Task: estimate the r2SCAN result for an atomically thin sheet of Nb3 S3 Se2 Te1 (remark: doubtful).
Answer: work function φ 5.49 eV

Task: estimate the LDA result for Ge1 Mo1 Si1(0 1 0) (Fdd2) (8.8 Å thick film).
Answer: work function φ 4.61 eV

Q: What does PBE give for the (1 1 1) face of Ta (tantalum metal) (Im-3m) (6.6 Å thick film)?
A: The work function φ is 3.77 eV.
Experiment gives it a work function of 4 eV (single crystal, (111) face, linear temperature fit extrapolated to 0 K, thermionic emission).

Task: estimate the PBEsol result for ordered Ta0.6Nb0.4(0 0 1) (C2/m) (5.1 Å thick film).
Answer: work function φ 3.47 eV

Q: What does LDA give for Hf1 O4 Sn1(0 1 0) (Cmmm) (3.4 Å thick film)?
A: The work function φ is 6.10 eV.

Task: estimate the PBE result for ordered Hf0.5Zr0.5C(10-10) (R-3m) (4.7 Å thick film).
Answer: work function φ 3.95 eV

Task: estimate the r2SCAN result for Mo1 Si6 W2(0 0 1) (Fmmm) (13.7 Å thick film).
Answer: work function φ 4.26 eV

Task: estimate the LDA result for the (001) surface of PtGe2 (Pnnm) (7.3 Å film).
Answer: work function φ 4.91 eV

Q: What does LDA give for Ca1 Ga2(10-10) (P6_3/mmc) (15.3 Å thick film)?
A: The work function φ is 4.51 eV.

Q: What does LDA give for Al4 Cu1 Ru1(1 0 0) (I422) (5.9 Å thick film)?
A: The work function φ is 4.05 eV.

Task: estimate the r2SCAN+D3(BJ)-ATM result for the (110) surface of LaIrP (I41md) (4.4 Å film).
Answer: work function φ 2.83 eV

Q: What does HSEsol give for a sheet of ScGe2SbSe5 (P3m1) (2 layers) (remark: doubtful: the step to a band edge, which was taken from another method's bands, may not hold here)?
A: The work function φ is 4.13 eV.

Q: What does LDA give for a (100)-oriented slab of Ir1 O4 Ti1 (~10 Å thick ({110} of the parent tetragonal lattice), outermost O replaced by S)?
A: The work function φ is 6.40 eV.

Q: What does MS2 give for an atomically thin sheet of Br6 Cr1 V1?
A: The work function φ is 5.90 eV.

Task: estimate the LDA result for an atomically thin sheet of Ge2 Si1 (I4/mmm) (thickness of 4 layers).
Answer: work function φ 4.70 eV

Task: estimate the PBEsol result for N3 Ti2 Zr1(0 1 0) (Immm) (4.4 Å thick film).
Answer: work function φ 2.19 eV

Task: estimate the PBE result for C1 Mo3 N1 Ti1(1 0 0) (Imm2) (8.5 Å thick film).
Answer: work function φ 3.89 eV

Task: estimate the HSE06 result for monoclinic nickel diphosphide(0 0 1) (C2/c) (12.1 Å thick film).
Answer: work function φ 5.01 eV

Q: What does PBEsol give for a (0001)-oriented slab of Mg3 Sn1 (slab thickness of about 13 Å)?
A: The work function φ is 3.65 eV.

Task: estimate the revPBE+SOC result for the (11-20) surface of nickeline (NiAs) (P63/mmc) (3.6 Å film).
Answer: work function φ 4.52 eV

Task: estimate the HSE06 result for an atomically thin sheet of Sb1 Sc1 Se2 Te1 (R3m) (thickness of 3 layers) (remark: doubtful).
Answer: work function φ 6.31 eV

Q: What does PBE give for Ge2 Si2 Ti1 V1(1 1 0) (F222) (6.3 Å thick film)?
A: The work function φ is 4.58 eV.

Q: What does LDA give for the (1 1 0) face of NbP (niobium phosphide) (I4_1md) (7.1 Å thick film)?
A: The work function φ is 4.35 eV.

Q: What does r2SCAN give for the (0001) surface of ReFe3 (P63/mmc) (8.1 Å film) (remark: doubtful)?
A: The work function φ is 5.10 eV.

Q: What does PBE give for ordered Sn0.5Si0.5O2(0 0 1) (P-42_1m) (11.9 Å thick film) (remark: doubtful)?
A: The work function φ is 5.22 eV.

Task: estimate the PBEsol result for Au1 Cu2 In2 Ni1(11-20) (P3m1) (8.8 Å thick film).
Answer: work function φ 4.46 eV

Q: What does LDA give for an atomically thin sheet of Hf1 S2 Te2 Zr1 (Pm) (thickness 1 layer)?
A: The work function φ is 4.94 eV.

Q: What does r2SCAN give for Co1 Cu1(11-20) (P-6m2) (6.1 Å thick film)?
A: The work function φ is 4.54 eV.

Q: What does rev-vdW-DF2 give for an atomically thin sheet of Mo1 Re1 S4 (Pm) (thickness of 2 layers) (remark: doubtful: the result may have an error that comes from the set-up or the analysis)?
A: The work function φ is 4.69 eV.

Task: estimate the PBE result for a (110)-oriented slab of Pt1 Sc2 Zn1 (approximately 9 Å thick, with Ta on the outermost Sc sites).
Answer: work function φ 4.02 eV

Q: What does PBEsol give for Cl3 Fe1 K1(0 0 1) (Pnma) (21.3 Å thick film)?
A: The work function φ is 4.06 eV.

Task: estimate the PBEsol result for C1 N1 Ta1 Ti1(11-20) (R3m) (7.7 Å thick film).
Answer: work function φ 3.68 eV